Simulation summary

r2SCAN+U gives CdFeO3 (R-3c) a density of 6.74 g/cm3, a formation energy ΔEcp relative to the most competing phases of 88 meV/atom and a density of states at the Fermi energy of 0.05 per eV per atom.

r2SCAN meta-GGA gives V3BN (Cmcm) a density of 6.02 g/cm3, a formation energy ΔEcp relative to the most competing phases of 26 meV/atom, a cohesive energy (E_coh) of 6.00 eV per atom and a density of states at the Fermi energy of 0.48 per eV per atom.

r2SCAN+D4 predicts that CuTaS3 (Pnma) has a density of 5.52 g/cm3 and a formation energy ΔEcp relative to the most competing phases of 46 meV/atom.

r2SCAN meta-GGA predicts that MnCr2Se3S (Cm) has a density of 5.12 g/cm3, a formation energy ΔEcp relative to the most competing phases of 29 meV/atom and a cohesive energy (E_coh) of 3.89 eV per atom.